Simulation summary

Q: What does DFT-HSE06 give for Co on La's site in hexagonal La2O3 [P-3m1] (charge +3, spin 5/2, about Cs symmetry, nucleus: La with 7 O at 2.35 to 2.69 Å, 3.97 Å from the atom with the most spin, mean of 2 alike) (remark: hardly checked against measurements for such a metal; a lower, rearranged state exists; the isotropic part lacks core polarization)?
A: The ¹³⁹La isotropic hyperfine coupling constant is 3.16 MHz and the b(¹³⁹La) (A∥ = a_iso + 2b) is 0.92 MHz.